DFT results

formula & space group & case & method & remark & result & expt. \\
\hline
orthorhombic Sb$_{2}$S$_{3}$ & - & substitutional palladium impurity at the antimony site (Pd$_\text{Sb}$) (5-fold site), on 1 of 16 sublattice sites & r²SCAN50 & - & calculated largest spacing between adjacent energy levels near the Fermi level 3.268 eV; calculated ε(lowest unoccupied) − ε(highest occupied) 3.268 eV; M$_{tot}$ per cell 1 μB; largest single-site spin moment (m$_{max}$) 0.412 μB & undoped Sb2S3 (antimonite, Pnma): band gap = 1.7 eV \\
wurtzite MgTe & - & - & r²SCAN+D3(BJ)-ATM & - & calculated largest spacing between adjacent energy levels near the Fermi level 3.161 eV; calculated ε(lowest unoccupied) − ε(highest occupied) 3.161 eV & band gap = 3.49 eV (β, wurtzite, direct) \\
Ru$_{3}$Te$_{8}$ & R$\bar{3}$, No. 148 & - & HSE06 & - & calculated largest spacing between adjacent energy levels near the Fermi level 0.203 eV; calculated ε(lowest unoccupied) − ε(highest occupied) 0.000 eV & - \\
CsFeF$_{4}$ & Pbcm, No. 57 & substitutional cobalt impurity at the iron site (Co$_\text{Fe}$), Co doping level: 25% & HSE06 & not the ground state; doubtful & calculated largest spacing between adjacent energy levels near the Fermi level 3.346 eV & - \\
Pt$_{2}$S$_{3}$Se & Pm, No. 6 & neutral vacant sulfur site (Va$_\text{S}$) (site 2 of 3), 24 atoms/cell & revM11 & doubtful & calculated largest spacing between adjacent energy levels near the Fermi level 4.070 eV; calculated ε(lowest unoccupied) − ε(highest occupied) 4.070 eV & - \\
RaCdSbF & P4/nmm, No. 129 & - & DD-RSH-CAM & - & calculated largest spacing between adjacent energy levels near the Fermi level 1.020 eV; calculated ε(lowest unoccupied) − ε(highest occupied) 1.020 eV & - \\
In$_{2}$Al$_{5}$As$_{4}$Sb$_{3}$ & Cm, No. 8 & neutral arsenic on the aluminum site (As$_\text{Al}$) (site 4 of 5), 42 atoms/cell & r²SCAN50 & - & calculated largest spacing between adjacent energy levels near the Fermi level 2.545 eV; calculated ε(lowest unoccupied) − ε(highest occupied) 2.545 eV; M$_{tot}$ per cell 0.000 μB; largest single-site spin moment (m$_{max}$) 0.000 μB & - \\
CdZn$_{2}$Te$_{3}$ & P3m1, No. 156 & neutral vacant tellurium site (Va$_\text{Te}$) (site 2 of 6), 36 atoms/cell & DD-r²SCANH & - & calculated largest spacing between adjacent energy levels near the Fermi level 1.981 eV; calculated ε(lowest unoccupied) − ε(highest occupied) 1.981 eV & - \\
TaNbO5 & P2/m & neutral Nb interstitial, 28-atom cell & DD-RSH-CAM & doubtful: the moment doesn't fit the electron count, so bands are partly filled on this k-mesh & calculated largest spacing between adjacent energy levels near the Fermi level 1.615 eV; calculated ε(lowest unoccupied) − ε(highest occupied) 0.000 eV; M$_{tot}$ per cell 0.750 μB; largest single-site spin moment (m$_{max}$) 0.728 μB & - \\
ScGa$_{5}$Al$_{2}$N$_{8}$ & Cm, No. 8 & neutral vacant nitrogen site (Va$_\text{N}$) (site 4 of 8), 32 atoms/cell & rev-vdW-DF2 & - & calculated largest spacing between adjacent energy levels near the Fermi level 1.659 eV; calculated ε(lowest unoccupied) − ε(highest occupied) 0.000 eV & - \\
KLiCrO$_{4}$ & I$\bar{4}$, No. 82 & substitutional molybdenum impurity at the chromium site (Mo$_\text{Cr}$), on 1 of 4 sublattice sites & HSE06 & - & calculated largest spacing between adjacent energy levels near the Fermi level 4.666 eV; calculated ε(lowest unoccupied) − ε(highest occupied) 4.666 eV & - \\
Sr$_{4}$PbS$_{5}$ & I4/mmm, No. 139 & substitutional oxygen impurity at the sulfur site (O$_\text{S}$) (next to 6 Sr), on 1 of 25 sublattice sites & r²SCANh & - & calculated largest spacing between adjacent energy levels near the Fermi level 2.137 eV; calculated ε(lowest unoccupied) − ε(highest occupied) 2.137 eV & - \\
Cd$_{5}$ZnS$_{4}$Se$_{2}$ & Pmm2, No. 25 & - & DD-RSH-CAM & - & calculated largest spacing between adjacent energy levels near the Fermi level 2.400 eV; calculated ε(lowest unoccupied) − ε(highest occupied) 2.400 eV & - \\
Sc5GaN6 & Pmmm & neutral Sc vacancy (site 2 of 3), 48-atom cell & HISS & doubtful: the moment doesn't fit the electron count, so bands are partly filled on this k-mesh & calculated largest spacing between adjacent energy levels near the Fermi level 1.410 eV; calculated ε(lowest unoccupied) − ε(highest occupied) 0.000 eV; M$_{tot}$ per cell 1.75 μB; largest single-site spin moment (m$_{max}$) 0.368 μB & - \\
Fr$_{3}$Cu$_{3}$As$_{2}$ & R$\bar{3}$m, No. 166 & substitutional tellurium impurity at the arsenic site (Te$_\text{As}$), on 1 of 8 sublattice sites & vdW-DF-cx & - & calculated largest spacing between adjacent energy levels near the Fermi level 0.909 eV; calculated ε(lowest unoccupied) − ε(highest occupied) 0.000 eV & - \\
Mg$_{3}$Cd$_{3}$SSe$_{5}$ & Cm, No. 8 & substitutional bismuth impurity at the magnesium site (Bi$_\text{Mg}$) (site 2 of 3), on 1 of 9 sublattice sites & HSE06 & - & calculated largest spacing between adjacent energy levels near the Fermi level 1.357 eV; calculated ε(lowest unoccupied) − ε(highest occupied) 0.726 eV; M$_{tot}$ per cell 1 μB; largest single-site spin moment (m$_{max}$) 0.381 μB & - \\
Cd$_{4}$GeSe$_{6}$ & Cc, No. 9 & substitutional phosphorus impurity at the selenium site (P$_\text{Se}$) (site 1 of 6), on 1 of 24 sublattice sites & HISS & - & calculated largest spacing between adjacent energy levels near the Fermi level 1.883 eV; calculated ε(lowest unoccupied) − ε(highest occupied) 1.883 eV; M$_{tot}$ per cell 1 μB; largest single-site spin moment (m$_{max}$) 0.439 μB & undoped Cd4GeSe6 (Cc): band gap = 1.77 eV (single crystal, direct, photocurrent quantum yield spectra) \\
SrSc$_{2}$O$_{4}$ & Cmcm, No. 63 & substitutional potassium impurity at the strontium site (K$_\text{Sr}$), on 1 of 6 sublattice sites & HSE06 & - & calculated largest spacing between adjacent energy levels near the Fermi level 3.079 eV; calculated ε(lowest unoccupied) − ε(highest occupied) 0.955 eV; M$_{tot}$ per cell 1 μB; largest single-site spin moment (m$_{max}$) 0.471 μB & - \\
Cs$_{4}$RhO$_{4}$ & C2/m, No. 12 & substitutional nitrogen impurity at the oxygen site (N$_\text{O}$), on 1 of 16 sublattice sites & HSE12 & - & calculated largest spacing between adjacent energy levels near the Fermi level 2.168 eV; calculated ε(lowest unoccupied) − ε(highest occupied) 2.168 eV; M$_{tot}$ per cell 9 μB; largest single-site spin moment (m$_{max}$) 1.755 μB & - \\
MgVO$_{3}$ & Cmcm, No. 63 & substitutional germanium impurity at the magnesium site (Ge$_\text{Mg}$), on 1 of 8 sublattice sites & HSE06 & - & calculated largest spacing between adjacent energy levels near the Fermi level 3.199 eV; calculated ε(lowest unoccupied) − ε(highest occupied) 3.199 eV; M$_{tot}$ per cell 8 μB; largest single-site spin moment (m$_{max}$) 0.813 μB & - \\
Cs$_{2}$Na$_{3}$LiAs$_{2}$ & Pm, No. 6 & substitutional potassium impurity at the sodium site (K$_\text{Na}$) (next to 3 As, 1 Li and 2 Na), on 1 of 12 sublattice sites & PBEsol & - & calculated largest spacing between adjacent energy levels near the Fermi level 0.306 eV; calculated ε(lowest unoccupied) − ε(highest occupied) 0.306 eV & - \\
Sr2AlBiO6 & P21/c & neutral O vacancy (site 3 of 3), 40-atom cell & PBEsol & doubtful & calculated largest spacing between adjacent energy levels near the Fermi level 1.350 eV & - \\
LiTlSSe & I212121 & neutral S vacancy, 32-atom cell & HSE06 & - & calculated largest spacing between adjacent energy levels near the Fermi level 1.646 eV; calculated ε(lowest unoccupied) − ε(highest occupied) 1.646 eV & - \\
Pb$_{6}$S$_{5}$Se & P$\bar{3}$m1, No. 164 & substitutional tellurium impurity at the sulfur site (Te$_\text{S}$) (site 2 of 3), on 1 of 15 sublattice sites & HSE06 & - & calculated largest spacing between adjacent energy levels near the Fermi level 0.873 eV; calculated ε(lowest unoccupied) − ε(highest occupied) 0.873 eV & - \\
HP2-SiS2 & P21/c & Cr substituting for Si (site 2 of 3), 1 in 12 & PBEsol & - & calculated largest spacing between adjacent energy levels near the Fermi level 0.471 eV; calculated ε(lowest unoccupied) − ε(highest occupied) 0.471 eV & - \\
K$_{2}$AcBiSe$_{4}$ & P2/m, No. 10 & - & HISS & - & calculated largest spacing between adjacent energy levels near the Fermi level 2.516 eV; calculated ε(lowest unoccupied) − ε(highest occupied) 2.516 eV & - \\
Sn$_{3}$Si$_{11}$ & I$\bar{4}$m2, No. 119 & neutral silicon on the tin site (Si$_\text{Sn}$) (site 1 of 2), 28 atoms/cell & HSE06 & - & calculated largest spacing between adjacent energy levels near the Fermi level 0.780 eV; calculated ε(lowest unoccupied) − ε(highest occupied) 0.780 eV & - \\
Ga$_{8}$Se$_{5}$S$_{3}$ & P3m1, No. 156 & substitutional tin impurity at the gallium site (Sn$_\text{Ga}$) (site 2 of 8), on 1 of 24 sublattice sites & HSE06+D3(BJ) & - & calculated largest spacing between adjacent energy levels near the Fermi level 0.710 eV; calculated ε(lowest unoccupied) − ε(highest occupied) 0.344 eV; largest single-site spin moment (m$_{max}$) 0.155 μB & - \\
La3NbO7 & C2221 & Sr substituting for La (6-fold site), 16.7% Sr & PBEsol & - & calculated largest spacing between adjacent energy levels near the Fermi level 3.049 eV; calculated ε(lowest unoccupied) − ε(highest occupied) 0.000 eV & undoped La3NbO7 (phase not stated): band gap = 3.9 eV (powder) \\
KLaGeSe$_{4}$ & P2$_{1}$, No. 4 & neutral vacant selenium site (Va$_\text{Se}$) (site 1 of 4), 28 atoms/cell & vdW-DF-C09 & - & calculated largest spacing between adjacent energy levels near the Fermi level 1.691 eV; calculated ε(lowest unoccupied) − ε(highest occupied) 1.691 eV & - \\
brownmillerite Ca$_{2}$Al$_{2}$O$_{5}$ & - & substitutional cobalt impurity at the aluminum site (Co$_\text{Al}$) (4-fold site), on 1 of 8 sublattice sites & HSE06 & - & calculated largest spacing between adjacent energy levels near the Fermi level 3.077 eV; calculated ε(lowest unoccupied) − ε(highest occupied) 3.077 eV; M$_{tot}$ per cell 4 μB; largest single-site spin moment (m$_{max}$) 2.953 μB & - \\
Sr$_{2}$OsO$_{6}$ & P$\bar{3}$, No. 147 & substitutional sodium impurity at the strontium site (Na$_\text{Sr}$), on 1 of 6 sublattice sites & PBEsol0 & doubtful & calculated largest spacing between adjacent energy levels near the Fermi level 0.575 eV & - \\